Q: What does r2SCAN+rVV10//rev-vdW-DF2 give for CH$_3$C(C)OH(ads) on Rh(111) (remark: the same calculation in rev-vdW-DF2 missed its lab check; the slab's lower magnetic state isn't used)?
A: The formation energy relative to CH$_4$(g), H$_2$O(g) and H$_2$(g) is 2.58 eV.

Task: estimate the HSE06 hybrid DFT result for interstitial N in InGaZnO4 (P2/m) (with its cations ordered, in the lowest form on its migration path) (remark: a rival form or path lies close; not checked against measurements).
Answer: minimum eigenvalue of the elastic dipole tensor P(q = -1), electron chemical potential at the VBM (positive for a defect that expands the host) 4.3 eV, intermediate principal value of the elastic dipole tensor (positive = expansive) for charge state -1, Fermi level at the VBM 13.2 eV and P$_1$ in the -1 charge state for E$_F$ = E$_v$ (elastic dipole principal values ordered P$_1$ ≥ P$_2$ ≥ P$_3$, positive for dilatation of the crystal) 23.0 eV

Q: What does rev-vdW-DF2 give for the surface reaction CH$_2$NH* → CHNH* + H* on the Al-terminated γ-TiAl(110) surface?
A: The d(C–H) at the transition state for the bond being cleaved is 1.45 angstrom, the magnitude of the imaginary frequency at the transition state in the rigid-slab approximation is 678 cm⁻¹, the Q$_{ads}$^TS (Bader, net) is -1.87 e and the ZPE difference between transition state and initial state is -0.12 eV.

Task: estimate the r2SCAN+rVV10 result for a surface Ir atom (bonded to 9 Ir, and to 2 C of the adsorbate; 0.1 Å above the adsorbate-free surface's top heavy atom; one of 2 alike) beside intact adsorbed benzene on clean (111) surface of iridium (at a coverage of 0.98/nm²).
Answer: minimum Ir–Ir bond length 2.66 angstrom, largest bond length d(Ir–Ir) 2.90 angstrom and iridium–carbon bond distance to the adsorbate 2.19 angstrom

Q: What does optB86b-vdW give for single-layer InSe stacked on polar single-layer Al$_2$Te$_3$ with the α-In$_2$Se$_3$ structure (1×1 polar layer strained to the 1×1 InSe lattice, with its polarization and tetrahedrally coordinated side toward the overlayer) (remark: not checked against measurements; rough, as the gap is nearly or fully closed)?
A: The theoretical band gap is 0.01 eV.

Q: What does r2SCAN meta-GGA give for the tetragonal polymorph of ZrO$_2$ (P42/nmc) with 3.12% of its cation sites taken by Ga and 3.12% by Nb (cell and ions relaxed to zero stress, single Zr$_{30}$GaNbO$_{64}$ SQS cell) (remark: the same calculation in r2SCAN+rVV10 missed its lab check)?
A: The relative energy with respect to the ferroelectric Pca2_1 phase is 11.8 meV per formula unit.

Task: estimate the ωB97X-D3(BJ) result for gaseous As(OEt)3⁻ (doublet, anion of: triethoxyarsine) (remark: the ion is at best metastable).
Answer: distance from the As centre to the nearest ligand O atom 1.803 angstrom, max. central atom-ligand distance d(As-O) 2.042 angstrom, minimum O-As-O angle 84 ° and maximum O-As-O angle 169 °

Task: estimate the PBE0-D3(BJ) result for the gas-phase reaction InCl3 + NH3 → InCl2(NH2) + HCl (remark: not checked against measurements).
Answer: heat of reaction at 298 K (ΔH, negative if exothermic) 89.0 kJ mol⁻¹ and reaction entropy at 298 K and 1 bar 12 J/(mol K)

Q: What does PBEsol ΔSCF on r2SCAN+rVV10 geometries give for a surface O atom (bonded to 2 H and Al; donating an H bond to I; 0.1 Å below the adsorbate-free surface's top heavy atom) beside reacted HI (split into I (with no bond to the surface) and H (on O)) on amorphous Al2O3 with 7.2 OH per nm² (coverage 0.90 per nm²) (remark: its lab check passed, but had no case like this; one small patch, and a learned potential made the glass; the surface is metastable, as it has a lower form; other products may be lower)?
A: The O 1s BE (vs. E$_{vac}$ of the adsorbate-free surface, one-point calibration to experiment) is 539.29 eV and the O 1s chemical shift referenced to the substrate's own O 1s line is 3.25 eV.

Task: estimate the TASK result for a near-interfacial V_Si center in a Si$_3$N$_4$-on-Si(001) stack (1.1 Å on the Si side of interface 2, site with 2 N and 2 Si bonded neighbours) (remark: one site in one model; a metastable level in HSE06; includes a wider rearrangement of the stack; the same calculation in HSE06 missed its lab check).
Answer: E$_t$ − E$_v$ (0/-1), Si 0.23 eV

Task: estimate the r2SCAN+rVV10 result for 2-atom rhodium cluster on the (100) surface of copper (lowest-energy isomer identified, without surface reaction) (remark: this method missed its lab check).
Answer: −E$_{form}$ per atom of the adsorbed cluster, relative to isolated adatoms (positive = stable) 0.35 eV, reaction energy for cluster(N) → cluster(N−1) + isolated adatom, all adsorbed 0.70 eV, formation energy per atom with respect to bulk metal 1.34 eV and E$_{bind}$ per atom, free-atom reference (positive = stable) 4.44 eV

Task: estimate the DFT (PBEsol) result for interstitial N segregated to the (112)[1-10] STGB of C11b-structured MoSi$_2$ (one segregated atom for every 0.82 nm² of boundary) (remark: not checked against measurements).
Answer: Rice-Wang change in work of separation per solute atom, solute at its most stable site on either fracture surface (negative if embrittling) -1.87 eV

Task: estimate the r2SCAN+rVV10 result for the reaction Zr-O + NH3 → Zr-NH2 + H-O of one molecule with one Zr-O bond in amorphous ZrO2 (at one 2.18 Å bond picked for a low product, with the attacked Zr bonded to 6 O, and the leaving O to 4 Zr at angles of 100°, 103° and 106° to the bond, in the product) (remark: a learned potential made the glass; other bonds change too; the attacked bond doesn't fully break).
Answer: partial charge of the attacked zirconium from Bader analysis 2.65 e, Bader charge on the leaving O atom -1.38 e, Bader charge on the N atom of the molecule -1.44 e and partial charge (Bader) on the transferred H 0.66 e

Task: estimate the ωB97X-D3(BJ) result for gaseous InF(NH2)2⁻ (doublet, anion of: diamidofluoroindium).
Answer: Hirshfeld partial charge on indium 0.22 e, Hirshfeld partial charge on fluorine -0.48 e, net charge of each amido ligand from Hirshfeld population analysis -0.38 e, Hirshfeld spin population on the In atom 0.71, Hirshfeld spin population on the F atom 0.04 and spin population on each amido ligand from Hirshfeld analysis 0.11

Q: What does optB88-vdW//rev-vdW-DF2 give for the reaction Mo(N(CH3)2)(NH2)* → Mo(N(CH3)2)* + NH2* on Mo/N-terminated β-Mo2N(001) (remark: this method puts whole depositions too far uphill)?
A: The Δ$_r$E for separately adsorbed species is 0.92 eV.

Task: estimate the r2SCAN+rVV10 result for the reaction Me* + H* → CH4 (ligand's removal by adsorbed hydrogen; following CH4 → Me* + H*) on bare Ru(0001) (1.01 nm² cell).
Answer: ZPE correction to the barrier 0.01 eV and zero-point vibrational energy (ZPVE) correction to the reaction energy for forming the separated products 0.13 eV

Task: estimate the r2SCAN + harmonic transition-state theory result for V_O defect in the interface region of a-HfO$_2$ on a-InGa$_3$Zn$_2$O$_8$ (2.6 Å into the amorphous InGa3Zn2O8 from interface 2, total charge +1, reaction: H in the O vacancy → the vacancy + H on a nearby anion) (remark: one path at one site in one model; only H's modes are counted; no tunnelling; not checked against measurements).
Answer: hydrogen/deuterium rate ratio of the forward reaction at 125 °C 1.6 and hydrogen/deuterium rate ratio of the forward reaction at 400 °C 1.5

Task: estimate the B3LYP-D4/C-PCM with 12 explicit outer waters result for Co(C$_3$H$_2$O$_4$)(OH)(H$_2$O)$_3$⁻ (aq) (octahedral, quartet, ligand bound by 2 carboxyl O; ligand, in any protonation state: malonate).
Answer: d$_{av}$(Co–O_carboxyl) 2.141 angstrom, average Co–OH bond length 2.010 angstrom, mean cobalt–oxygen distance for inner-sphere water ligands 2.195 angstrom, number of hydrogen bonds donated to outer-sphere water molecules 7 and count of accepted hydrogen bonds from outer-sphere water 9

Q: What does r2SCAN meta-GGA give for Ba-doped polar orthorhombic ZrO$_2$ (Pca2₁) with Ba on 3.12% of cation sites and charge-compensating vacancies on 1.56% of O sites ((001) film, 0% biaxial strain, one Zr$_{31}$BaO$_{63}$ SQS, lowest-barrier unconstrained switching path found, 32 f.u.) (remark: not checked against measurements)?
A: The ferroelectric switching barrier is 35.4 meV per formula unit.

Task: estimate the scalar-relativistic MP2 result for an isolated pair of neutral V and Rb atoms (lowest electronic state found, head-on collision, by centre-of-mass energy) (remark: not checked against measurements).
Answer: closest-approach distance at 10 eV 1.623 angstrom, closest-approach distance at 30 eV 1.344 angstrom, closest-approach distance at 100 eV 1.054 angstrom, closest-approach distance at 300 eV 0.809 angstrom, closest-approach distance at 1000 eV 0.565 angstrom and closest-approach distance at 3000 eV 0.3898 angstrom

Task: estimate the r2SCAN+rVV10 result for Si$_{0.5}$Ge$_{0.5}$(100)-(2×1) with Cl-capped dimers (one Cl per dimer atom) and adsorbed MoO$_2$Cl$_2$ (non-dissociative adsorption, θ = 0.82 nm⁻²) (remark: not checked against measurements; one random arrangement of the alloy; at best metastable, as a reacted form is lower in r2SCAN+rVV10).
Answer: adsorption energy E$_{ads}$ (negative = exothermic) -0.39 eV

Q: What does DFT (PBEsol) give for tetragonal (P42/nmc) HfO2 with Gd on 3.12% of the cation sites and Ta on 3.12% of the cation sites (stress-free, one quasi-random Hf30GdTaO64 cell) (remark: not checked against measurements; the tetragonal cell is distorted, and is tetragonal only on average; the atoms moved further after the cell was relaxed, which leaves some stress; 4f levels left out)?
A: The theoretical band gap (counting any defect levels) is 4.04 eV.

Q: What does rev-vdW-DF2 give for CH$_3$NCH* on Si-terminated HfSi(210) (cell axes b < c < a) (remark: this method missed its lab check)?
A: The formation energy relative to CH$_4$(g), NH$_3$(g) and H$_2$(g) is 1.73 eV.

Task: estimate the B2GP-PLYP-D3(BJ)//ωB97X-D3(BJ) result for the gas-phase ion-pair formation e⁻ + BH2(NH3) → BH(NH3)⁺ + H⁻ + e⁻ (remark: not checked against measurements).
Answer: 0 K thermochemical limit for the reaction 9.69 eV

Q: What does r2SCAN meta-GGA give for the (C$_{O}$ + H$_{i}$) complex in monoclinic hafnia (charge +1, at a 3-fold site of O, C1 symmetry, local vibrational mode: the 2nd highest of 3, a bend or wag of H across its bond to C)?
A: The change in harmonic wavenumber upon deuteration at the defect's H site is -349.3 cm⁻¹, the ratio of harmonic wavenumbers before and after replacing the H atom in the defect with deuterium is 1.342, the ¹²C→¹³C isotope shift of the harmonic frequency for the defect's C atom is -2.7 cm⁻¹ and the Δω$_{harm}$ (¹⁶O → ¹⁸O at an O site 1.53 Å from the defect C) is -3.4 cm⁻¹.

Task: estimate the B3LYP-D4/C-PCM with 12 explicit outer waters result for Ge(HO$_2$)(OH)$_4$⁻ (aq) (trigonal bipyramidal, singlet, ligand bound by 1 O, protonated at O; ligand, in any protonation state: peroxide).
Answer: ⟨r(Ge–O_lig)⟩ 2.008 angstrom, average Ge–OH bond length 1.825 angstrom, number of hydrogen bonds donated to outer-sphere water molecules 4 and count of accepted hydrogen bonds from outer-sphere water 8

Q: What does PBEsol ΔSCF on r2SCAN+rVV10 geometries give for a Cl atom (in Cl3Ti; bonded to Ti, and to Mo of the surface) of the adsorbed product of the step TiCl4 → TiCl3* + Cl* on clean (110) surface of molybdenum (at a coverage of 0.89/nm²) (remark: not checked against measurements; the product may have lower forms)?
A: The chemical shift of the chlorine 2p3/2 binding energy relative to chlorine bonded to titanium in TiCl$_4$ vapour, corrected by adding the work function of the adsorbate-free surface is -2.21 eV.

Task: estimate the r2SCAN+rVV10 result for P21/c Hf$_{0.5}$Zr$_{0.5}$O$_2$ with 6.25% of the cations replaced by Ca and 6.25% by W (cell and ions relaxed to zero stress, single Hf$_{14}$Zr$_{14}$Ca$_2$W$_2$O$_{64}$ SQS cell).
Answer: Ca effective coordination number 6.7, average first-shell bond length of Ca 2.283 angstrom, Hf effective coordination number 6.6, average first-shell bond length of Hf 2.125 angstrom, Zr effective coordination number 6.6 and average first-shell bond length of Zr 2.138 angstrom

Q: What does harmonic transition-state theory on rev-vdW-DF2 give for CH$_2$OH* → CHOH* + H* on the Sc/Si-terminated ScSi(010) surface (lattice constants c < a < b) (remark: this method missed its lab check on barriers)?
A: The log10 k$_{fwd}$ (s⁻¹) at 200 °C is -3.6, the log10 k$_{fwd}$ (s⁻¹) at 300 °C is -0.8, the log10 k$_{fwd}$ (s⁻¹) at 400 °C is 1.2 and the common logarithm of the rate constant of the back reaction in s⁻¹ per site, at 300 °C and unit coverages is 4.7.

Q: What does HSE06 hybrid DFT give for Si_2O≡Si dangling bond near the Si(001)/SiO$_2$ interface (1.2 Å into the Si from interface 1, total charge +1, reaction: Si-H → bare Si + H in a nearby bond) (remark: one path at one site in one model; this method missed its lab check)?
A: The reverse activation energy is 0.47 eV.

Task: estimate the ωB97X-D3(BJ) result for the gas-phase oxidative addition Ir(MeCp) + HI → IrH(MeCp)I.
Answer: net atomic charge of Ir in the product from Hirshfeld population analysis 0.08 e

Q: What does HSE06 on r2SCAN geometries give for an In atom (neighbours O at 2.05, 2.15, 2.15, 2.26, 2.31 and 2.36 Å; nearest metal Zn at 3.02 Å; 5.19 Å from the defect) at an O vacancy (charge +1; the missing O was bonded to 1 In and 2 Zn; nearest metals Zn at 1.9 Å, In at 2.0 Å, Zn at 2.4 Å, Zn at 2.8 Å and In at 3.4 Å) in amorphous In-Ga-Zn oxide (In:Ga:Zn = 1:1:2) (remark: a learned potential made the glass; this form is never the stable one in HSE06)?
A: The s-channel spin population in the atom's projector augmented-wave sphere is 0.005 electrons, the p-electron spin moment of the atom within its PAW sphere is 0.002 electrons and the d spin density integrated over the atom's PAW sphere is 0.001 electrons.